First-principles data

Compound  Space group  System  Theory  Remark  Ionization potential (IP) [eV]
CdSbI  #11  2D form, 1L  r2SCAN+D3(BJ)  -  5.26
scandium copper oxide ScCuO2  -  (11-20) thin film, about 10 Å thick, with yttrium in place of the outermost scandium  PBEsol  -  3.35
(010) ordered Mg0.5Cd0.5S0.25Te0.75 surface  #8  11.1 Å thick  PBEsol  -  5.61
(11-20) AlCaAsO surface  #186  7.8 Å thick  HSE06  -  5.16
ordered BiOCl0.5Br0.5  -  neutral Br on the Cl site (BrCl) in a sheet, in-plane strain εxx = εyy = -2%, 24 atoms per cell  PBEsol  -  7.10
(010) ordered ZnSe0.5Te0.5 surface  #8  10.4 Å thick  LDA  -  5.49
(10-10) ordered PbSnS1.5Se0.5 surface  #166  4.8 Å thick  HISS  -  4.95
Ge2PtS2Te2  -  sheet  r2SCAN+D3(BJ)-ATM  -  6.09
ordered Hf0.5Zr0.5Se1.5Te0.5  #12  2D form, N = 2 layers  r2SCAN+D3(BJ)  doubtful: the cells may differ in a second way, such as a distortion that only some of them made, so their differences needn't come from the stated change  5.47
CuB2C8N8  -  P atom occupying a N lattice site (PN) (site 1 of 3) in a sheet, 1-in-8 replacement  optPBE-vdW  doubtful  6.98
(110) BiAsSe surface  #62  3.5 Å thick  r2SCAN  -  5.19
BaSe2S  P-421m  (100) surface, 7.1 Å film  mTASK  -  5.36